Calculated properties

At the DFT (r2SCAN) level, Zr3Ir (I-42m, No. 121) shows a −ΔE_rxn for H2 uptake of 1.95 eV per molecule and a H2 mass uptake (step 1) of 0.22 %. At the DFT (r2SCAN) level, Sc2Ni2Sn (Cmmm, No. 65) (remark: the crystal is unstable) shows a −ΔE_rxn for H2 uptake of 1.75 eV per molecule. According to DFT (r2SCAN), Sc6MnAs2 (P-62m) has a −ΔE_rxn for H2 uptake of 2.17 eV per molecule and a H2 mass uptake (step 1) of 1.06 %. According to DFT (r2SCAN), Sc6Ni2Si (P-62m, No. 189) (remark: the crystal is unstable) has a −ΔE_rxn for H2 uptake of 5.13 eV per molecule. At the DFT (r2SCAN) level, Zr2ReIn (P4/mmm) (remark: the crystal is unstable) shows a −ΔE_rxn for H2 uptake of 2.32 eV per molecule. At the DFT (r2SCAN) level, Ti2Si (I4/mcm, No. 140) shows a −ΔE_rxn for H2 uptake of 1.81 eV per molecule and a H2 mass uptake (step 1) of 0.81 %. According to DFT (r2SCAN), MgZr2Ag (P4mm, No. 99) (remark: the crystal is unstable) has a −ΔE_rxn for H2 uptake of 1.98 eV per molecule. At the DFT (r2SCAN) level, ω-zirconium shows a −ΔE_rxn for H2 uptake of 1.95 eV per molecule and a H2 mass uptake (step 1) of 1.10 %. At the DFT (r2SCAN) level, pentaniobium trisilicide (I4/mcm, No. 140) shows a −ΔE_rxn for H2 uptake of 0.17 eV per molecule and a H2 mass uptake (step 1) of 0.43 %. According to DFT (r2SCAN), Ti3Si2 (P4/mbm, No. 127) (remark: the crystal is unstable) has a −ΔE_rxn for H2 uptake of 1.53 eV per molecule.